Calculated properties

According to ωB97M-V//r2SCAN+rVV10 with a CCSD(T) cluster correction, the etch step (*O)2Si(OH)2 + HF(g) → (*O)2SiF(OH) + H2O(g) (HF replacing OH) on amorphous SiO2 slab with an areal density of 4.1 OH per nm² (initial d(Si–O) = 1.60, 1.63, 1.64, 1.64 Å at one Si site, 1.45 nm² supercell) (remark: not checked against measurements; one patch of a glass that a learned potential made; one site of one small amorphous model; the surface is metastable, as it has a lower form) has a pre-reaction adsorption energy, negative for a bound state of -0.69 eV.